The etch step (*CH2)(*O)2SiF + CH3F(g) → (*CH2)(*O)SiF2 + *OCH3 (CH3F breaking the Si-O back bond; CH2 in place of one of the site's O neighbours) on single-silanol-terminated (101) surface of α-cristobalite SiO2 with a hydroxyl density of 4.9 nm⁻² (computational cell spanning 1.63 nm² in the surface plane) was studied in rev-vdW-DF2//r2SCAN+rVV10 (remark: r2SCAN+rVV10 missed its lab check on barriers; a lower path may exist), where its activation barrier (from the adsorbed state) equals 3.20 eV, its transition-state energy (relative to the separated reactants) equals 2.80 eV and its reverse barrier equals 1.87 eV.
The etch step (*N)2SiF2 + HF(g) + H2O(g) → (*N)SiF3 + *NH + H2O(g) (HF breaking the Si-N back bond, with H2O as the proton's relay; once the site has reacted with 1 HF) on β-Si3N4(10-10) with 4.5 NH2 and 4.5 NH per nm² (1.32 nm² cell) was studied in rev-vdW-DF2//r2SCAN+rVV10 (remark: r2SCAN+rVV10 missed its lab check on barriers; a lower path may exist), where its activation barrier (from the adsorbed state) equals 2.06 eV, its transition-state energy (relative to the separated reactants) equals 0.62 eV and its reverse barrier (from the adsorbed products) equals 2.16 eV.